LiSr3MoO6 (C2/c, #15); DFT (r2SCAN); enthalpy of formation -2.7 eV atom⁻¹
Ag3ScZrTe5 (C2/m, #12); r²SCAN+rVV10; enthalpy of formation -0.6 eV atom⁻¹
TiCr2Ga (Fm-3m); DFT (PBEsol); enthalpy of formation 0.0 eV atom⁻¹
NbRuIn2Sn3 (Cm); DFT (r2SCAN); enthalpy of formation -0.1 eV atom⁻¹
Sc3Rh4TiTe4 (P-43m); DFT (r2SCAN); enthalpy of formation -1.1 eV atom⁻¹
ZnNiCr4Te8 (F-43m, #216); DFT (r2SCAN); enthalpy of formation -0.4 eV atom⁻¹
NaMn6O8(PO4) (I41/acd); r²SCAN+U; enthalpy of formation -2.1 eV atom⁻¹
Sr2SnC3 (C2/m, #12); DFT (r2SCAN); enthalpy of formation -0.4 eV atom⁻¹
CaHg2As2 (P-3m1, #164); r²SCAN+rVV10; enthalpy of formation -0.5 eV atom⁻¹
TaRh3Ge3 (Pnma); DFT (r2SCAN); enthalpy of formation -0.3 eV atom⁻¹
Hf3Pt4Sb4 (I-42m, #121); DFT (r2SCAN); enthalpy of formation -1.0 eV atom⁻¹
CoNi2Ge2 (Pmma); DFT (r2SCAN); enthalpy of formation -0.2 eV atom⁻¹
Cr2SnSe5 (P21/m); r²SCAN+rVV10; enthalpy of formation -0.7 eV atom⁻¹
Bi (P-3m1, #164); r²SCAN+rVV10; enthalpy of formation 0.1 eV atom⁻¹
Ba2CoN (I4/mcm, #140); DFT (PBEsol); enthalpy of formation -0.4 eV atom⁻¹
Sc(AsF6)F2 (P2_1/c, #14); r²SCAN+rVV10; enthalpy of formation -3.1 eV atom⁻¹
MoCuGeP3 (P3m1, #156); r²SCAN+rVV10; enthalpy of formation -0.3 eV atom⁻¹
Mn12RuSn3 (Im-3m); DFT (r2SCAN); enthalpy of formation -0.1 eV atom⁻¹
Ni5Fe6TiO16 (P2/m, #10); r²SCAN+U; enthalpy of formation -1.7 eV atom⁻¹
Nb4VN6 (P6_322, #182); DFT (r2SCAN); enthalpy of formation -1.3 eV atom⁻¹
Zn3In2N4 (P63/mmc); DFT (r2SCAN); enthalpy of formation 0.0 eV atom⁻¹
Ni3GeS5 (R-3m, #166); r²SCAN+rVV10; enthalpy of formation -0.5 eV atom⁻¹
CoSnF7 (R-3, #148); r²SCAN+U+rVV10; enthalpy of formation -2.4 eV atom⁻¹
Cu5Si2S (P2_1/m, #11); DFT (r2SCAN); enthalpy of formation -0.1 eV atom⁻¹
LiMgH3 (Pmma, #51); DFT (r2SCAN); enthalpy of formation -0.3 eV atom⁻¹
Al3TiO6 (P1); r²SCAN+U; enthalpy of formation -3.3 eV atom⁻¹
SrCaRuH6 (F-43m); r²SCANh; enthalpy of formation -0.7 eV atom⁻¹
Li2Zn3P2H2 (I-42d, #122); DFT (r2SCAN); enthalpy of formation -0.3 eV atom⁻¹
Li2Sc2TiGa2H4 (I4/mmm, #139); DFT (r2SCAN); enthalpy of formation -0.5 eV atom⁻¹
Pt2CrTiO6 (C2/m, #12); r²SCAN+U; enthalpy of formation -1.8 eV atom⁻¹
Pu5AgHg2 (I4/mcm, #140); DFT (r2SCAN); enthalpy of formation -0.1 eV atom⁻¹
Y2In3N5 (R3m); DFT (r2SCAN); enthalpy of formation -0.8 eV atom⁻¹